Crystal; Symmetry; System; Theory; Strain component in the direction normal to (001) [%]
Y4Hf3; I4/mmm, #139; +2% (001) biaxial strain; DFT-r2SCAN; -2.892